Task: estimate the LDA result for Mn$_{2}$C (space group P6$_{3}$/mmc) (using the Mn$_{2}$N cell parameters).
Answer: electronic density of states near the Fermi level (within about 0.2 eV) 0.510 states/eV per atom

Q: What does r²SCAN give for Ta$_{2}$Mo$_{3}$ (space group C2/m)?
A: The volume per atom is 16.5 A^3/atom.

Q: What does HSE06 give for Ba$_{4}$AsTe$_{2}$Br (space group I4/mmm) (using the Ba$_{4}$SbTe$_{2}$Br cell parameters)?
A: The calculated bandgap energy is 1.54 eV.

Task: estimate the r²SCAN result for Cs2CdSnTeSe3 (space group Cmc21).
Answer: volume per atom 35.8 A^3/atom

Q: What does PBEsol give for Li$_{3}$Tl (space group Fm-3m)?
A: The electronic density of states near the Fermi level (within about 0.2 eV) is 0.380 states/eV per atom, the mean Fermi speed is 8.680 10⁵ m/s, the modulus of rigidity (Hill average) is 14.98 GPa, the E$_{VRH}$ is 37.66 GPa, the stiffness matrix element C11 is 33.38 GPa and the stiffness matrix element C12 is 21.98 GPa.

Q: What does PET-OMAD-S+D3(BJ) (machine-learned potential) give for Sc6WO12 (space group R-3) (+2.4% biaxial strain in the (0001) plane)?
A: The strain energy per atom is 12.30 meV per atom and the half-trace of the in-plane stress tensor (compression negative) is 7.101 GPa.

Task: estimate the MACE-MPA-0 (machine-learned potential) result for Sc2CuAgO4 (space group P-6m2).
Answer: volume per atom 13.7 A^3/atom

Q: What does AM05 give for Sn$_{4}$Zn$_{2}$S$_{3}$Se$_{3}$ (space group C2/m) (P = 1.5 GPa)?
A: The electronic density of states near the Fermi level (within about 0.4 eV) is 0.112 states/eV per atom.

Task: estimate the TPSS result for Pd$_{2}$CuGe (space group Fm-3m) (using the Pd$_{2}$CuSn cell parameters).
Answer: electronic density of states near the Fermi level (within about 0.2 eV) 0.584 states/eV per atom and mean Fermi speed 5.891 10⁵ m/s

Task: estimate the WC result for CsGeN (space group P4/nmm).
Answer: calculated bandgap energy 2.27 eV

Task: estimate the vdW-DF-C09 result for BaMnWO$_{6}$ (space group P312) (remark: doubtful).
Answer: electron effective mass 3.05 m_0

Task: estimate the PBEsol result for indium(III) antimonide (InSb) (space group R-3m).
Answer: calculated bandgap energy 0.00 eV
As measured, InSb (sphalerite, F-43m) has a band gap of 0.17 eV (300 K, direct).

Task: estimate the PET-OMat-S (machine-learned potential) result for Zn$_{3}$SnSe$_{4}$ (space group I-42m).
Answer: E$_{f}$ -0.53 eV per atom

Q: What does r²SCAN+D3(BJ)-ATM give for MgNb$_{5}$O$_{12}$ (space group C2) (remark: doubtful: it includes the strain energy of another functional's geometry)?
A: The E$_{f}$ is -2.70 eV per atom.

Q: What does EAM (force field) give for NiAgAl$_{2}$ (space group Fm-3m)?
A: The stiffness matrix element C11 is 32.23 GPa, the stiffness matrix element C12 is 80.49 GPa and the stiffness matrix element C44 is 25.44 GPa.

Q: What does rev-vdW-DF2 give for WHf$_{2}$Se$_{3}$Te$_{3}$ (space group Cm) (P = 4 GPa)?
A: The volume per atom is 24.0 A^3/atom.